{"formula": "Ba3STe2", "sg": "I4/mmm", "xc": "PBEsol", "remark": "without LO-TO splitting", "highest phonon wavenumber at q = 0 (without LO–TO splitting) [1/cm]": 181}
{"formula": "Nb5Hf", "sg": "C2/m, no. 12", "case": "-0.5% uniaxial strain along [100]", "xc": "PBEsol", "remark": "without LO-TO splitting", "highest phonon wavenumber at q = 0 (without LO–TO splitting) [1/cm]": 198}
{"formula": "Mo3Rh2Cu3", "sg": "P-4m2", "xc": "PET-OMat-S (machine-learned potential)", "remark": "without LO-TO splitting", "highest phonon wavenumber at q = 0 (without LO–TO splitting) [1/cm]": 219}
{"formula": "Ag2HgPbTe4", "sg": "I-42m, no. 121", "xc": "LDA", "remark": "without LO-TO splitting", "highest phonon wavenumber at q = 0 (without LO–TO splitting) [1/cm]": 160}
{"formula": "Ge4Sn2S4TeSe", "sg": "Cm, no. 8", "case": "-1.5% biaxial strain in the (001) plane", "xc": "r2SCAN", "remark": "doubtful: it relaxed to a cell whose proportions differ from the given one's by over 8%; without LO-TO splitting", "highest phonon wavenumber at q = 0 (without LO–TO splitting) [1/cm]": 266}
{"formula": "YCuOSe", "sg": "P4/nmm, no. 129", "case": "at 5 GPa", "xc": "AM05", "remark": "without LO-TO splitting", "highest phonon wavenumber at q = 0 (without LO–TO splitting) [1/cm]": 545}
{"formula": "Ca3Al2As4", "sg": "C2/c, no. 15", "case": "-1.2% biaxial strain in the (010) plane", "xc": "r2SCAN", "remark": "without LO-TO splitting", "highest phonon wavenumber at q = 0 (without LO–TO splitting) [1/cm]": 374}
{"formula": "Ta2NbAsP2", "sg": "Amm2, no. 38", "case": "-3% uniaxial strain along [001], other dimensions held", "xc": "r2SCAN", "remark": "without LO-TO splitting", "highest phonon wavenumber at q = 0 (without LO–TO splitting) [1/cm]": 390}
{"formula": "Ba3HfZrTiO9", "sg": "P3m1, no. 156", "case": "-1% biaxial strain in the (0001) plane", "xc": "PBEsol", "remark": "without LO-TO splitting", "highest phonon wavenumber at q = 0 (without LO–TO splitting) [1/cm]": 803}
{"formula": "NiCo2Ga3", "sg": "P4/mmm, no. 123", "xc": "PBEsol", "remark": "without LO-TO splitting", "highest phonon wavenumber at q = 0 (without LO–TO splitting) [1/cm]": 250}
{"formula": "Sc2YAl2N5", "sg": "R3m, no. 160", "case": "+3% biaxial strain in the (0001) plane", "xc": "HSE06", "remark": "without LO-TO splitting", "highest phonon wavenumber at q = 0 (without LO–TO splitting) [1/cm]": 697}
{"formula": "SrH2PbO2BrCl", "sg": "Cm, no. 8", "xc": "PBEsol", "remark": "without LO-TO splitting", "highest phonon wavenumber at q = 0 (without LO–TO splitting) [1/cm]": 3615}
{"formula": "HfPd2Sn", "sg": "Fm-3m, no. 225", "case": "on the lattice of LiPd2Sn", "xc": "HISS+SOC", "remark": "without LO-TO splitting", "highest phonon wavenumber at q = 0 (without LO–TO splitting) [1/cm]": 194}
{"formula": "CaBi2ZrO6", "sg": "R3, no. 146", "case": "at 3 GPa", "xc": "PBEsol", "remark": "without LO-TO splitting", "highest phonon wavenumber at q = 0 (without LO–TO splitting) [1/cm]": 645}
{"formula": "ZrV2C2", "sg": "R-3m", "xc": "SevenNet-0 (machine-learned potential)", "remark": "without LO-TO splitting", "highest phonon wavenumber at q = 0 (without LO–TO splitting) [1/cm]": 517}
{"formula": "Cs2MoF5", "sg": "P4/mmm", "case": "-1.5% biaxial strain in the (001) plane", "xc": "PET-OMat-S (machine-learned potential)", "remark": "not the ground state; without LO-TO splitting", "highest phonon wavenumber at q = 0 (without LO–TO splitting) [1/cm]": 490}
{"formula": "In3Te4", "sg": "R-3m, no. 166", "case": "-1% biaxial strain in the (0001) plane", "xc": "r2SCAN+D3(BJ)", "remark": "without LO-TO splitting", "highest phonon wavenumber at q = 0 (without LO–TO splitting) [1/cm]": 162}
{"formula": "TiMoNbIr", "sg": "F-43m, no. 216", "xc": "PBEsol", "remark": "without LO-TO splitting", "highest phonon wavenumber at q = 0 (without LO–TO splitting) [1/cm]": 242}
{"formula": "Ge4Se2STe", "sg": "Cmmm", "xc": "r2SCAN", "remark": "without LO-TO splitting", "highest phonon wavenumber at q = 0 (without LO–TO splitting) [1/cm]": 181}
{"formula": "IrPt5", "sg": "C2/m, no. 12", "xc": "PBEsol", "remark": "without LO-TO splitting", "highest phonon wavenumber at q = 0 (without LO–TO splitting) [1/cm]": 201}
{"formula": "Ta2Se3", "sg": "P21/m", "case": "-3% biaxial strain in the (010) plane, other dimensions held", "xc": "PET-OMat-S (machine-learned potential)", "remark": "without LO-TO splitting", "highest phonon wavenumber at q = 0 (without LO–TO splitting) [1/cm]": 286}
{"formula": "BAl4Sb5", "sg": "Cm", "xc": "PET-OMat-S+D3(BJ) (machine-learned potential)", "remark": "without LO-TO splitting", "highest phonon wavenumber at q = 0 (without LO–TO splitting) [1/cm]": 523}
{"formula": "Y2Au2Sn", "sg": "Immm, no. 71", "case": "on the lattice of Y2Pt2Sn", "xc": "MACE-MPA-0 (machine-learned potential)", "remark": "without LO-TO splitting", "highest phonon wavenumber at q = 0 (without LO–TO splitting) [1/cm]": 188}
{"formula": "Zn6SeSTe4", "sg": "I222, no. 23", "case": "-0.8% biaxial strain in the (010) plane", "xc": "HSE06", "remark": "without LO-TO splitting", "highest phonon wavenumber at q = 0 (without LO–TO splitting) [1/cm]": 267}